First-principles data

When a Ga atom (bonded to 4 O; 3.54 Å from the defect) at an O vacancy (charge 0; the missing O was bonded to 3 In; nearest metals In at 1.7 Å, In at 2.1 Å, In at 2.4 Å, Ga at 2.9 Å and Ga at 3.5 Å) in a-InGaZnO₄ obtained at a quenching rate of 3 K ps⁻¹ is calculated with LAK on r2SCAN geometries (remark: such values missed their lab check; a learned potential made the glass; the sign means little, as η is near 1), the ⁷¹Ga NMR quadrupolar coupling parameter C_Q is 22.2 MHz.